Calculated properties

PBEsol+DMFT gives V5S8 [C2/m] a max. long-lived d moment (PM state) of 1.881 μ_B and a maximum equal-time d-shell moment of 2.356 μ_B.
PBEsol+DMFT gives a (101) film of Fe4CoSi (about 11 Å thick (on the ordered crystal's own axes), with Os for the outermost Fe) a max. long-lived d moment (PM state) of 2.204 μ_B and a maximum equal-time d-shell moment of 2.547 μ_B.
PBEsol+DMFT gives IrCo3Si2 [Pmc2_1, #26] a max. long-lived d moment (PM state) of 0.348 μ_B, a maximum equal-time d-shell moment of 1.420 μ_B and a mass enhancement m*/m of 1.510.
PBEsol+DMFT gives Al2V2O7 [C2/c, #15] a max. long-lived d moment (PM state) of 0.826 μ_B, a maximum equal-time d-shell moment of 1.600 μ_B and a mass enhancement m*/m of 3.013.
PBEsol+DMFT predicts that YMn6Ge6 [P6/mmm, #191] has a max. long-lived d moment (PM state) of 1.951 μ_B and a maximum equal-time d-shell moment of 2.646 μ_B.
PBEsol+DMFT predicts that a (001) film of Ba2CuP2O8 (about 13 Å thick, with Se for the outermost O) has a max. long-lived d moment (PM state) of 0.905 μ_B and a maximum equal-time d-shell moment of 0.968 μ_B.
PBEsol+DMFT predicts that Co3Ni3Si4 [Pmm2] has a max. long-lived d moment (PM state) of 0.381 μ_B and a maximum equal-time d-shell moment of 1.440 μ_B.
PBEsol+DMFT gives MnAu3(0001) surface [P6_3/mmc, #194] (film thickness 4.7 Å) (remark: not the ground state) a max. long-lived d moment (PM state) of 4.121 μ_B and a maximum equal-time d-shell moment of 4.182 μ_B.
PBEsol+DMFT predicts that Co7Ni [Fm-3m, #225] has a max. long-lived d moment (PM state) of 0.732 μ_B, a maximum equal-time d-shell moment of 1.601 μ_B and a mass enhancement m*/m of 2.171.
PBEsol+DMFT gives a neutral cobalt vacancy defect (Vac_Co) in LaCoAs2 [I4/mmm, #139] (32-atom simulation cell) a max. long-lived d moment (PM state) of 0.529 μ_B and a maximum equal-time d-shell moment of 1.475 μ_B.
PBEsol+DMFT predicts that a (100) thin film of BaPdInSn2 (ca. 10 Å thick, in the ordered crystal's own setting, outermost In sites occupied by Cd) has a max. long-lived d moment (PM state) of 0.006 μ_B, a maximum equal-time d-shell moment of 0.604 μ_B and a mass enhancement m*/m of 1.001.
PBEsol+DMFT predicts that cadmium substituting for vanadium (Cd_V) (site 2 of 2) in V2TiMoS8 [Pmm2, #25] (1 of 4 replaced) has a max. long-lived d moment (PM state) of 0.788 μ_B and a maximum equal-time d-shell moment of 1.867 μ_B.
PBEsol+DMFT predicts that a (10-10) thin film of MgIr2Sn2 (ca. 12 Å thick, in the ordered crystal's own setting, outermost Ir sites occupied by Co) has a max. long-lived d moment (PM state) of 0.665 μ_B, a maximum equal-time d-shell moment of 1.463 μ_B and a mass enhancement m*/m of 1.639.
PBEsol+DMFT predicts that Sn substituting for Ge in Fe3Ge [Fm-3m] (1 in 8) has a max. long-lived d moment (PM state) of 2.421 μ_B and a maximum equal-time d-shell moment of 2.657 μ_B.
PBEsol+DMFT predicts that tin substituting for bismuth (Sn_Bi) (6-fold site) in MnBi2Te4 [P-1, #2] (1 of 8 replaced) (remark: not the ground state) has a max. long-lived d moment (PM state) of 4.655 μ_B and a maximum equal-time d-shell moment of 4.695 μ_B.
PBEsol+DMFT gives Re substituting for Ti in Heusler TiCo2Al [Fm-3m] (1 in 8) a max. long-lived d moment (PM state) of 0.540 μ_B and a maximum equal-time d-shell moment of 1.583 μ_B.